Simulation summary

compound, space group, system, theory, remark, result
rhombohedral ordered Sn0.5Ge0.5, R-3m, +2% biaxial strain parallel to (0001), GFN1-xTB (tight binding), -, mean atomic volume 29 Å³/atom
tetragonal CoCuAl2 intermetallic, P4/mmm, under uniaxial strain of -1.5% in the [001] direction, PBE, -, mean atomic volume 12 Å³/atom
tetragonal Li4ZrTiSi2O10, P4mm, -, LAK, -, effective mass of electrons 2.48 mₑ
trigonal stannic oxide (SnO2), P3121, "(10-10) biaxial strain, ε∥ = +1%, ε⊥ = 0", r2SCAN+D3(BJ), doubtful, hole effective mass mh* harmonically averaged over directions 3.867 mₑ
trigonal Ga4TeSeS2, P3m1, -, PBE+D3(BJ), -, heat of formation -0.5 eV/atom
monoclinic ordered Ga0.25Al0.75N, Cm, -, SCAN, -, effective mass of electrons 0.28 mₑ
monoclinic GeSi11, Cm, -2.4% biaxial strain parallel to (001), LDA, -, mean atomic volume 19 Å³/atom
rhombohedral GeSiCSn, R3m, -, r2SCAN+rVV10, -, heat of formation 0.3 eV/atom